trigonal ordered InP₀.₅As₀.₅ [#156]; OFR2; calculated minimum direct band gap 0.288 eV
monoclinic La₄S₂TeSeH₄ [#12], -0.75% biaxial strain in the (010) plane; PBEsol; calculated minimum direct band gap 1.839 eV
AlSb [P42/mnm], -1.5% uniaxial strain along [110], other dimensions held; HSE06; calculated minimum direct band gap 1.411 eV; strain energy per atom 1.715 meV atom⁻¹; uniaxial stress (tension positive) -1.151 GPa; vs experiment: unstrained AlSb (zincblende, F-43m): smallest direct gap = 2.22 eV (298 K, electroreflectance)
trigonal dilanthanum triselenide (La₂Se₃) [#164]; DSH; calculated minimum direct band gap 2.889 eV; vs experiment: La2Se3 (I-43d): band gap = 2.3 eV